DFT results

[DFT-r2SCAN] ZrScLaSrO6 in No. 7: computed minimum direct energy gap = 4.45 eV
[DFT-r2SCAN] NdMnTi2O6 (neodymium manganese titanium oxide) in No. 137, (102) facet: surface energy γ = 1.42 J/m2
[PBEsol, for its lowest face] Sc6Hg2B10Bi in P3m1: surface energy = 0.17 J/m2, work function Φ = 4.43 eV
[DFT-HSE06] LaYTiO5 in Pnma: computed minimum direct energy gap = 5.34 eV, bandgap calculated with spin–orbit coupling (SOC) = 5.24 eV, theoretical density = 5.15 g/cm^3, signed distance to the hull of all other phases (positive above) = 10 meV atom⁻¹
[DFT-HSE06] Nb3SnHgKS6 in No. 173: computed band gap = 0.00 eV
[DFT-r2SCAN] CuLi2PO4 in No. 31: theoretical density = 3.56 g/cm^3, signed distance to the hull of all other phases (positive above) = 55 meV atom⁻¹, cohesive energy (E_coh) = 4.85 eV per atom
[r2SCAN+rVV10] CuSi2N3 in No. 36: B0 = 193 GPa
[r2SCAN+rVV10] PuO2(SO4) in P-1: shear modulus μ = 23 GPa, elastic modulus = 57 GPa